α-cristobalite SiO<sub>2</sub>(101) surface with 4.9 single silanol groups per nm², surface O atom (bonded to 2 Si, and to La of the adsorbate; 1.7 Å below the adsorbate-free surface's top heavy atom) beside the adsorbed product of the step La-O-H* + Hf(NMe2)4 → La-O-Hf(NMe2)3* + HNMe2 (earlier: LaCp3 binds at O-H and loses Cp as CpH, then H2O replaces the grafted group's Cp with OH, releasing CpH (twice)), adsorbed at a surface density of 0.61 × 10¹⁴ per cm² / r2SCAN+rVV10 (remark: the product may have lower forms) / d<sub>min</sub>(O–Si): 1.63 Å / longest O-Si bond distance: 1.64 Å / interatomic distance of the O-La bond (substrate to adsorbate): 2.78 Å